Calculated properties

LaCuGa2Al4 (P4/mmm) by r2SCAN+SOC → cell volume per atom 18.5 Å³/atom
Ca₃Bi₂ (P3̄m1, #164) by PBE0 → calculated minimum direct band gap 1.385 eV
Ba₂SrCl₆ (P6̄2m, #189) by EV93 → calculated band-gap energy 5.07 eV
In3AlPAs3 (R3m), -3% uniaxial strain along [1-100] by hybrid DFT (HSE06) → calculated band-gap energy 0.94 eV
CdBiS₂Br (C2/m, #12) by r2SCAN+D4 → lowest zone-center optical phonon frequency (negative if imaginary) 33.04 1/cm, average high-frequency dielectric constant 7.529, polarization-averaged long-wavelength refractive index 2.744
AlB₄N₅ (I4̄m2, #119) by DFT (r2SCAN) → calculated band-gap energy 3.90 eV
TiMo₂Se₆ (P3m1, #156) by MS-B86bl → mean density of states in a window of roughly ±0.2 eV centred on EF 0.140 states/eV per atom
WZ AlAs, uniaxial strain ε = +2.4% along [0001] by hybrid DFT (HSE06) → calculated band-gap energy 2.24 eV [measured: unstrained AlAs (F-43m): band gap = 2.16 eV (298 K)]
ordered SnPtS₁.₅Se₂.₅ (Pm, #6) by rVV10 → average distance between Pt and its 6 nearest neighbours 2.525 Å
Sn₃Ge₂C (I4̄m2, #119), uniaxial strain ε = -2% along [001] by PET-OMAD-S (machine-learned potential) → cell volume per atom 23.6 Å³/atom
Y₂Au₂Zn (Cmmm, #65) by DFT (r2SCAN) (remark: without LO-TO splitting) → highest optical phonon frequency at Γ 178 1/cm
Cu₂Al (C2/m, #12), fixed Ag₂Al cell by DFT (r2SCAN) → mean density of states in a window of roughly ±0.2 eV centred on EF 0.329 states/eV per atom
fluorite-type PtSn2 (Fm-3m), +2% biaxial strain in the (111) plane by DFT (r2SCAN) (remark: without LO-TO splitting) → highest optical phonon frequency at Γ 143 1/cm
RhAlBr₆ (C2, #5) by LC-ωPBE → calculated band-gap energy 8.21 eV
Li₄SrBi₂ (R3̄m, #166) by PET-OMAD-S (machine-learned potential) → G_VRH 21.48 GPa, VRH Young's modulus 50.57 GPa, C11 65.08 GPa, C12 10.23 GPa, C13 8.20 GPa, C33 52.75 GPa
InAl₂P₂As (I4̄m2, #119) by PET-OMAD-S (machine-learned potential) → C44 44.56 GPa, Hill-averaged Poisson ratio 0.292, Vickers hardness (empirical model) 5.206 GPa, longitudinal acoustic velocity (polycrystalline average) 5.624 km/s, S-wave velocity of the polycrystalline material 3.048 km/s, Debye temperature from elastic constants 357.1 K